- SrHfBi2Sb4 (No. 123): LDA density of states within about 0.4 eV of the Fermi level 0.600 states/eV per atom
- NbWMo (No. 156): r2SCAN density of states within about 0.4 eV of the Fermi level 0.487 states/eV per atom
- TaSnS2 (No. 194): PBE (remark: doubtful: the k-mesh, or the interpolation on it, may be too coarse) density of states within about 0.4 eV of the Fermi level 0.273 states/eV per atom
- pyrite-type PdSe2, copper incorporated on the palladium sublattice, 25% Cu substitution: LDA density of states within about 0.4 eV of the Fermi level 0.566 states/eV per atom